Computed values

interface between a-Al2Ge2O7 and GaN | r2SCAN with hybrid band edges (remark: a learned potential made the glass; this method failed a lab check: barrier for electrons) | conduction band offset (Al2Ge2O7 minus GaN): 1.81 eV